Calculated properties

Within LAK, Rb2Sr2Cl3I3 (Pmmm) is found to have a hole mass (harmonic mean over directions) of 2.132 m_e.
TaMo (Cmmm) was studied in rVV10, where its density of states within about 0.2 eV of the Fermi level equals 0.757 states/eV per atom and its mean Fermi velocity equals 6.268 10⁵ m/s.
Mg4SSe3 (R3m) was studied in revTPSS, where its calculated smallest direct gap equals 2.881 eV.
Within PBE+U, FeCoCr4O8 (Imm2) is found to have a formation energy of -2.2 eV/atom.
ScBN2 (P3m1) was studied in optB88-vdW (remark: doubtful: it includes the strain energy of another functional's geometry), where its formation energy equals -0.7 eV/atom.
Within optB88-vdW, HfV4C3 (P63/mmc) (+1% uniaxial strain along [0001]) is found to have a density of states within about 0.4 eV of the Fermi level of 0.710 states/eV per atom.
Ta3Si3C5 (Cm) (+3% biaxial strain in the (001) plane, other dimensions held) was studied in DFT-PBEsol, where its mean distance to the nearest neighbour equals 1.950 Å, its shortest distance from Si to its first shell of neighbours equals 1.832 Å and its longest distance from Si to its first shell of neighbours equals 2.161 Å.
Within WC, PbCuPF (P4/mmm) is found to have a bulk modulus of 68 GPa.